## low-density amorphous InGaZnO4 (5.53 g/cm³) with one O atom replaced by F, oxygen site, nearest neighbors in the defect-free cell: Ga 1.83 Å, Zn 1.98 Å, In 2.16 Å, Zn 2.49 Å
DD-PBE0 results
remark: a learned potential made the glass; not checked against measurements; one site in one model
reaction energy for filling the oxygen vacancy with ½F2 (charge state 0 → +1, Fermi level at the CBM, negative if favorable): -4.02 eV
reaction energy for filling the oxygen vacancy with ½F2 (charge state +2 → +1, Fermi level at the CBM, negative if favorable): -5.89 eV